Q: What does PBEsol give for a rocksalt MgO/BeO (110) superlattice (period of 2 + 2 cation planes, relaxed to zero stress) (remark: not checked against measurements; the rock-salt cell is probably only metastable)?
A: The energy ΔE relative to a phase-separated mixture of 0.5 MgO (B1) and 0.5 BeO (B4) is 428.5 meV per formula unit.